NiAg2Zn3 in P4/mmm
functional: GGA-PBEsol
D(E) averaged from about 0.2 eV below to about 0.2 eV above E_F: 0.378 states/eV per atom
ω_p ∥ c: 7.469 eV
mean ρ_0 × λ over crystal directions: 8.125 10⁻¹⁶ Ω m²
resistivity–mean free path product in the basal plane: 7.526 10⁻¹⁶ Ω m²
ρ_0λ along c: 9.661 10⁻¹⁶ Ω m²

Au3Ag in P-6m2
functional: HISS
D(E) averaged from about 0.2 eV below to about 0.2 eV above E_F: 0.245 states/eV per atom
mean Fermi velocity ⟨v_F⟩: 14.43 10⁵ m/s

titanium digermanide (TiGe2) in P6222
functional: r²SCAN
D(E) averaged from about 0.2 eV below to about 0.2 eV above E_F: 0.422 states/eV per atom

RuIrNi2Al4 in Pmm2
functional: GGA-PBEsol
D(E) averaged from about 0.2 eV below to about 0.2 eV above E_F: 0.438 states/eV per atom